| Formula | Case | Functional | Smallest Si-Cu spacing around the Si solute [angstrom] | Smallest Si-Al spacing around the Si solute [angstrom] | QTAIM charge of the Si solute [e] | Voronoi polyhedral volume of the Si solute atom [Å3] |
|---|---|---|---|---|---|---|
| Si substituting for Cu at the metastable form of the Σ5 (310)[001] symmetric tilt grain boundary in θ-CuAl2 | most stable site, one solute atom per 0.91 nm² | DFT-r2SCAN | 2.30 | 2.53 | -1.75 | 14.9 |